crystal, system, theory, remark, adsorption energy (negative if bound) [eV]
InMe2Cl adsorbed on α-cristobalite SiO2(101) with 4.9 single silanols per nm², "coverage 0.61 per nm², intact", rev-vdW-DF2//r2SCAN+rVV10, "the same calculation in r2SCAN+rVV10 missed its lab check; counts from the monomer, though the vapour can be largely dimers", -1.08